C4Hf2ScTa in P2/m by r2SCAN → single-crystal elastic constant C44 194 GPa, single-crystal elastic constant C55 198 GPa, single-crystal elastic constant C66 192 GPa, single-crystal elastic constant C15 -15.4 GPa, single-crystal elastic constant C25 12.0 GPa, single-crystal elastic constant C35 -2.8 GPa
C3Ti2W2 in C2/m by r2SCAN → single-crystal elastic constant C46 -5.3 GPa
barium sulfate in P21/c by r2SCAN → single-crystal elastic constant C46 -1.7 GPa
Ti2Pt in I4/mmm by r2SCAN → single-crystal elastic constant C11 264 GPa, single-crystal elastic constant C12 136 GPa, single-crystal elastic constant C13 135 GPa, single-crystal elastic constant C33 229 GPa, single-crystal elastic constant C44 101 GPa, single-crystal elastic constant C66 88.5 GPa
ordered Sc0.125Al0.875N in Cm by r2SCAN → single-crystal elastic constant C11 311 GPa, single-crystal elastic constant C12 122 GPa, single-crystal elastic constant C13 121 GPa, single-crystal elastic constant C22 358 GPa, single-crystal elastic constant C23 139 GPa, single-crystal elastic constant C33 363 GPa
CdEuPt in Pnma by r2SCAN → single-crystal elastic constant C44 38.8 GPa, single-crystal elastic constant C55 25.1 GPa, single-crystal elastic constant C66 32.3 GPa
AgAu2In in Pmmn by r2SCAN → single-crystal elastic constant C44 30.4 GPa, single-crystal elastic constant C55 16.1 GPa, single-crystal elastic constant C66 34.5 GPa
Cu6GeNbS8 in P63mc by r2SCAN → single-crystal elastic constant C11 97.1 GPa, single-crystal elastic constant C12 51.8 GPa, single-crystal elastic constant C13 43.3 GPa, single-crystal elastic constant C33 117 GPa, single-crystal elastic constant C44 22.3 GPa
FeGe2Y2 in C2/m by r2SCAN → single-crystal elastic constant C11 151 GPa, single-crystal elastic constant C12 56.9 GPa, single-crystal elastic constant C13 37.7 GPa, single-crystal elastic constant C22 176 GPa, single-crystal elastic constant C23 54.1 GPa, single-crystal elastic constant C33 174 GPa
Au2PdSb4 in C2/m by r2SCAN → single-crystal elastic constant C46 13.0 GPa
PtAuZn2 in Pmmm by r2SCAN → single-crystal elastic constant C44 56.4 GPa, single-crystal elastic constant C55 38.7 GPa, single-crystal elastic constant C66 60.4 GPa
RbAg2FeV2O8 in P-3 by r2SCAN+U → single-crystal elastic constant C15 -3.9 GPa
Ag6F12Si in R-3 by r2SCAN → single-crystal elastic constant C15 -0.9 GPa
Cu2PtSc3 in P-3m1 by r2SCAN → single-crystal elastic constant C11 177 GPa, single-crystal elastic constant C12 84.8 GPa, single-crystal elastic constant C13 78.1 GPa, single-crystal elastic constant C33 180 GPa, single-crystal elastic constant C44 40.6 GPa, single-crystal elastic constant C14 -8.1 GPa
ordered Hf1.5Zr0.5Cu in P4mm by r2SCAN → single-crystal elastic constant C11 207 GPa, single-crystal elastic constant C12 72.3 GPa, single-crystal elastic constant C13 96.0 GPa, single-crystal elastic constant C33 171 GPa, single-crystal elastic constant C44 68.8 GPa, single-crystal elastic constant C66 47.2 GPa
Ag2Al2Zn3 in C2/m by r2SCAN → single-crystal elastic constant C44 8.1 GPa, single-crystal elastic constant C55 39.4 GPa, single-crystal elastic constant C66 38.3 GPa, single-crystal elastic constant C15 -16.6 GPa, single-crystal elastic constant C25 5.2 GPa, single-crystal elastic constant C35 -14.7 GPa
CuMnO6Sr3 in C2/c by r2SCAN+U → single-crystal elastic constant C44 64.2 GPa, single-crystal elastic constant C55 87.4 GPa, single-crystal elastic constant C66 51.6 GPa, single-crystal elastic constant C15 13.0 GPa, single-crystal elastic constant C25 -10.5 GPa, single-crystal elastic constant C35 -3.2 GPa
AgO5SbSi in Pnna by r2SCAN → single-crystal elastic constant C11 190 GPa, single-crystal elastic constant C12 56.1 GPa, single-crystal elastic constant C13 46.9 GPa, single-crystal elastic constant C22 218 GPa, single-crystal elastic constant C23 45.3 GPa, single-crystal elastic constant C33 178 GPa
ClH3Li4O3 in P21/m by r2SCAN → single-crystal elastic constant C46 1.6 GPa
InNi2Y in Pmma by r2SCAN → single-crystal elastic constant C11 180 GPa, single-crystal elastic constant C12 72.2 GPa, single-crystal elastic constant C13 39.7 GPa, single-crystal elastic constant C22 166 GPa, single-crystal elastic constant C23 82.1 GPa, single-crystal elastic constant C33 159 GPa
Sr2NiCu3Ge4 in P-4m2 by r2SCAN → single-crystal elastic constant C11 143 GPa, single-crystal elastic constant C12 39.6 GPa, single-crystal elastic constant C13 61.8 GPa, single-crystal elastic constant C33 130 GPa, single-crystal elastic constant C44 41.7 GPa, single-crystal elastic constant C66 34.3 GPa
ordered Sr0.75Ca0.25Zn2 in R3m by r2SCAN → single-crystal elastic constant C11 79.9 GPa, single-crystal elastic constant C12 29.2 GPa, single-crystal elastic constant C13 26.5 GPa, single-crystal elastic constant C33 78.8 GPa, single-crystal elastic constant C44 23.9 GPa, single-crystal elastic constant C14 -3.4 GPa
CuNa2O10Si4 in P-1 by r2SCAN → single-crystal elastic constant C45 -5.3 GPa, single-crystal elastic constant C46 0.6 GPa, single-crystal elastic constant C56 0.6 GPa
Co2SbY5 in Fmmm by r2SCAN → single-crystal elastic constant C44 43.4 GPa, single-crystal elastic constant C55 41.4 GPa, single-crystal elastic constant C66 26.3 GPa